We ran r2SCAN on SrYPd2Al4 (Amm2) and found that its cell volume per atom is 20.6 A^3/atom. When Ca3Pb(CO3)4 (R32) is calculated with r²SCAN shifted to the HSE06 gap, the refractive index n (λ → ∞) is 1.70, the high-frequency dielectric constant ε∞ is 2.89, the optical constant n at 589 nm is 1.72, the birefringence Δn at long wavelengths is 0.168, the refractive-index anisotropy at 589 nm is 0.179 and the Abbe coefficient is 44. We ran r2SCAN on Ni14GaSn (P4/mmm, No. 123) and found that its cell volume per atom is 11.2 A^3/atom. We ran r²SCAN+U on Cs2UOCl5 (I4mm, No. 107) and found that its U local moment is 0.79 Bohr magnetons and its O local moment is -0.06 Bohr magnetons.